Calculated properties

Calculations on an isolated pair of neutral Li and As atoms (lowest electronic state found, relative to the separate atoms) with scalar-relativistic CCSD(T) (remark: not checked against measurements) yield a V(r = 0.1 Å) of 6987.4 eV, a V(r = 0.125 Å) of 4861.4 eV, a V(r = 0.15 Å) of 3528.1 eV, a V(r = 0.2 Å) of 2008.3 eV, a V(r = 0.25 Å) of 1238.7 eV and a V(r = 0.3 Å) of 818.7 eV.
Calculations on the isolated neutral Ni–Sr diatomic system (lowest electronic state found, relative to the separate atoms) with scalar-relativistic LDA (remark: not checked against measurements) yield a V(r = 1.2 Å) of 36.23 eV, a V(r = 1.3 Å) of 20.78 eV, a V(r = 1.4 Å) of 11.13 eV, a V(r = 1.5 Å) of 5.192 eV, a V(r = 1.6 Å) of 1.594 eV and a V(r = 1.8 Å) of -1.777 eV.